First-principles data

r2SCAN meta-GGA run on Ti4Cd3ZnB7 (Cmcm) finished: magnetization M = 0.0 μB/atom